First-principles data

At the r2SCAN+rVV10 on rescaled rev-vdW-DF2 geometries level, subsurface interstitial P under the W(100) surface (1.2 P atoms/nm², most stable site 2.15 to 4.3 Å deep) (remark: the same calculation in rev-vdW-DF2 missed its lab check on pure metals; metastable, as a structure with a displaced host atom lies over 1 eV lower) shows an absorption energy (P taken from gaseous PH3 minus 3/2 H2, negative if exothermic) of 5.04 eV and an energy relative to P on the surface of 8.65 eV.
According to BEEF-vdW on rescaled rev-vdW-DF2 geometries, Nb(110) with subsurface interstitial B (energetically most favourable site 2.15–4.3 Å into the slab, at 1.6 B atoms per square nanometre) (remark: the same calculation in rev-vdW-DF2 missed its lab check on pure metals) has an absorption energy (B taken from gaseous BH3 minus 3/2 H2, negative if exothermic) of -0.77 eV and an energy relative to B on the surface of -0.08 eV.
According to RPBE on rescaled rev-vdW-DF2 geometries, subsurface interstitial H under the Cu(111) surface (2.0 H atoms/nm², most stable site 2.15 to 4.3 Å deep) has an absorption energy (H taken from gaseous ½ H2, negative if exothermic) of 0.60 eV.
According to BEEF-vdW on rescaled rev-vdW-DF2 geometries, interstitial H just below the surface of Mo/Si-terminated tetragonal MoSi2(110) (energetically most favourable site 2.15–4.3 Å into the slab, at 1.9 H atoms per square nanometre) (remark: the same calculation in rev-vdW-DF2 missed its lab check on pure metals) has an absorption energy (H taken from gaseous ½ H2, negative if exothermic) of 1.19 eV and an energy relative to H on the surface of 1.31 eV.